DFT results

the hcp Ru(0001) / 3 atomic planes of Ta-terminated WC-type TaN(0001) / hcp Ru(0001) junction, listed from the bottom up, matched at 16:13:16 surface cells, strained by up to 1.4%, each crystal's close-packed rows turned from the last one's by 14° then 14°
functional: PBEsol + Landauer transport
remark: the same calculation in r2SCAN missed its lab check on sharp joins of pure metals; an idealized interface; a layer is distorted or partly rebuilt; a lower structure may exist
resistance–area product (RA): 1.10 fΩ m²
average probability of electron reflection: 64.8 %
area-normalised Landauer conductance, G/A: 0.5892 ×10¹⁵ S/m²

asymmetric 54.0° grain boundary (-2 -11 8)/(-4 -1 2) (Σ63) in fcc Ir
functional: PBEsol with spin–orbit coupling + Landauer transport
remark: the same calculation in r2SCAN missed its lab check; a lower structure may exist
resistance–area product (RA): 0.646 fΩ m²
average reflection probability R for electrons incident from the (-2 -11 8) grain: 55.5 %
average reflection probability R for electrons incident from the (-4 -1 2) grain: 55.6 %
area-normalised Landauer conductance, G/A: 0.8602 ×10¹⁵ S/m²

Σ21 (4-21)[11-2] symmetric tilt grain boundary in bcc W
functional: r2SCAN + Landauer transport
remark: this method missed its lab check; may not be converged
resistance–area product (RA): 1.47 fΩ m²
average probability of electron reflection: 55.5 %
area-normalised Landauer conductance, G/A: 0.3766 ×10¹⁵ S/m²

the bcc Mo(110) / C49 HfSi2(001) junction, listed from the bottom up, matched at 12:3 surface cells, strained by up to 2.9%, each crystal's close-packed rows turned from the last one's by 17°
functional: r2SCAN + Landauer transport
remark: this method missed its lab check on sharp joins of pure metals; an idealized interface; may not be converged
resistance–area product (RA): 3.12 fΩ m²
electron reflection coefficient R (mean), bottom Mo side incidence: 82.1 %
mean interface reflection probability for electrons from the upper HfSi2: 50.2 %
area-normalised Landauer conductance, G/A: 0.2122 ×10¹⁵ S/m²

fcc Al/CsCl-type NiAl interface with (111)/(110) orientation, listed from the bottom up, matched at 10:6 surface cells, strained by up to 0.7%, each crystal's close-packed rows turned from the last one's by 19°
functional: LAK + Landauer transport
remark: the same calculation in r2SCAN missed its lab check on sharp joins of pure metals; an idealized interface
resistance–area product (RA): 0.636 fΩ m²
electron reflection coefficient R (mean), bottom Al side incidence: 50.8 %
mean interface reflection probability for electrons from the upper NiAl: 34.8 %
area-normalised Landauer conductance, G/A: 0.6730 ×10¹⁵ S/m²

Σ83 (735)[11-2] symmetric tilt grain boundary in fcc Au
functional: LAK + Landauer transport
remark: the same calculation in r2SCAN missed its lab check
resistance–area product (RA): 0.280 fΩ m²
average probability of electron reflection: 19.7 %
area-normalised Landauer conductance, G/A: 0.7020 ×10¹⁵ S/m²

Σ3 (22-1)/(001)[1-10] asymmetric tilt grain boundary in fluorite CoSi2
functional: r2SCAN + Landauer transport
remark: this method missed its lab check on pure metals' clean boundaries; a lower structure may exist; may not be converged
resistance–area product (RA): 2.74 fΩ m²
average reflection probability R for electrons incident from the (22-1) grain: 69.1 %
average reflection probability R for electrons incident from the (001) grain: 68.2 %
area-normalised Landauer conductance, G/A: 0.2510 ×10¹⁵ S/m²

Σ11 (441)/(-2-25)[1-10] asymmetric tilt grain boundary in bcc Mo
functional: PBEsol + Landauer transport
remark: the same calculation in r2SCAN missed its lab check
resistance–area product (RA): 0.966 fΩ m²
average reflection probability R for electrons incident from the (441) grain: 53.6 %
average reflection probability R for electrons incident from the (-2-25) grain: 55.1 %
area-normalised Landauer conductance, G/A: 0.5627 ×10¹⁵ S/m²

the fcc Cu(111) / FeB-type TiSi(010) junction, listed from the bottom up, matched at 12:2 surface cells, strained by up to 0.7%, close-packed rows parallel
functional: PBEsol + Landauer transport
remark: the same calculation in r2SCAN missed its lab check on sharp joins of pure metals; an idealized interface
resistance–area product (RA): 5.89 fΩ m²
electron reflection coefficient R (mean), bottom Cu side incidence: 89.2 %
mean interface reflection probability for electrons from the upper TiSi: 52.8 %
area-normalised Landauer conductance, G/A: 0.1206 ×10¹⁵ S/m²

bcc Mo(110) / one sheet of h-BN / bcc Mo(110) junction, listed from the bottom up, matched at 7:9:7 surface cells, strained by up to 1.3%, each crystal's close-packed rows turned from the last one's by 6° then 6°, taking the sheet's zigzag rows
functional: r2SCAN + Landauer transport
remark: this method missed its lab check on sharp joins of pure metals; an idealized interface; a layer is distorted or partly rebuilt
resistance–area product (RA): 5.20 fΩ m²
average probability of electron reflection: 85.8 %
area-normalised Landauer conductance, G/A: 0.1651 ×10¹⁵ S/m²

the Σ3 (110)/(114)[1-10] asymmetric tilt grain boundary in bcc Ta
functional: PBEsol + Landauer transport
remark: the same calculation in r2SCAN missed its lab check; may depend on the cell's size
resistance–area product (RA): 1.12 fΩ m²
average reflection probability R for electrons incident from the (110) grain: 66.2 %
average reflection probability R for electrons incident from the (114) grain: 67.2 %
area-normalised Landauer conductance, G/A: 0.5935 ×10¹⁵ S/m²

asymmetric 40.5° grain boundary (5 -14 3)/(-5 -13 6) (Σ23) in CsCl-type NiAl
functional: LAK + Landauer transport
remark: the same calculation in r2SCAN missed its lab check on pure metals' clean boundaries
resistance–area product (RA): 0.826 fΩ m²
average reflection probability R for electrons incident from the (5 -14 3) grain: 45.1 %
average reflection probability R for electrons incident from the (-5 -13 6) grain: 46.4 %
area-normalised Landauer conductance, G/A: 0.5533 ×10¹⁵ S/m²

Σ3 (111)[1-10] symmetric tilt grain boundary in CsCl-type RhAl
functional: PBEsol + Landauer transport
remark: the same calculation in r2SCAN missed its lab check on pure metals' clean boundaries; may not be converged
resistance–area product (RA): 1.11 fΩ m²
average probability of electron reflection: 32.3 %
area-normalised Landauer conductance, G/A: 0.2911 ×10¹⁵ S/m²

D022 Al3Nb(112) / 7.3 O atoms per nm² / D022 Al3Nb(112) junction, listed from the bottom up, close-packed rows parallel, the two leads aligned
functional: PBEsol + Landauer transport
remark: the same calculation in r2SCAN missed its lab check on sharp joins of pure metals; an idealized interface; sensitive to the cell, as the crystal has few channels; its magnetic state is unsure
resistance–area product (RA): 11.0 fΩ m²
average probability of electron reflection: 54.3 %
area-normalised Landauer conductance, G/A: 0.04931 ×10¹⁵ S/m²

fcc Rh(111) / 1 atomic plane of hcp Ru(0001) / fcc Rh(111) junction, listed from the bottom up, strained by up to 0.4%, close-packed rows parallel, the two leads twinned
functional: PBEsol + Landauer transport
remark: the same calculation in r2SCAN missed its lab check on sharp joins of pure metals; an idealized interface
resistance–area product (RA): 0.245 fΩ m²
average probability of electron reflection: 35.1 %
area-normalised Landauer conductance, G/A: 1.431 ×10¹⁵ S/m²

Σ31 (651)[-111] symmetric tilt grain boundary in CsCl-type RuAl
functional: LAK + Landauer transport
remark: the same calculation in r2SCAN missed its lab check on pure metals' clean boundaries
resistance–area product (RA): 0.613 fΩ m²
average probability of electron reflection: 45.5 %
area-normalised Landauer conductance, G/A: 0.7419 ×10¹⁵ S/m²